formula  symmetry  system  method  remark  result
CNaO3Rb  P3m1  -1.5% strain along [0001], no Poisson relaxation  HSE06@PBE  -  calculated Eg^dir 4.781 eV
boron nitride  -  two-dimensional structure  DFT (PBEsol)  -  calculated Eg^dir 4.620 eV
HfMgO6Sc2  R-3  3 GPa  PBE0+D3(BJ)  -  calculated Eg^dir 7.145 eV
As2Bi3GaIn4  I-4m2  -  DFT (PBEsol)  doubtful  mean density of states in a window of roughly ±0.2 eV centred on EF 0.100 states/eV per atom
tungsten disulfide  -  two-dimensional structure  PW91  -  ionization potential (IP) 5.77 eV
InSc2AlN4  P3m1  -  MACE-MPA-0 (machine-learned potential)  -  formation energy from the elements -1.12 eV/atom
BaSrTi2O6  P4/mmm  +1.6% uniaxial strain along [001]  DFT (PBE)  -  strain energy per atom 2.248 meV/atom; uniaxial stress (+ tensile, − compressive) 3.567 GPa
HfPtS4  -  two-dimensional structure, in-plane εxx = εyy = +1.5%  DFT (PBEsol)  -  strain energy per atom 3.675 meV/atom; mean in-plane 2D stress (positive = tensile) 1.209 N/m
anti-NiAs-type niobium nitride  -  -  PET-MAD-S 1.6 (machine-learned potential)  -  lowest zone-center optical phonon frequency (negative if imaginary) 174.8 cm-1
GeI6Rb2Sr  P4/mmm  1.5 GPa  DFT (PBEsol)  -  calculated E_gap 1.15 eV
TaNbCN  Pmm2  -  DFT (PBE)  -  length of lattice vector a 3.006 Å; lattice parameter b 5.747 Å; c lattice constant 5.206 Å; density 11.07 g cm⁻³; mean NN distance 2.234 Å; distance from nitrogen to the closest atom in its first coordination shell 2.217 Å
AgCoMnSn  F-43m  -  DFT (PBEsol)  doubtful: it includes the strain energy of another functional's geometry  formation energy from the elements 0.25 eV/atom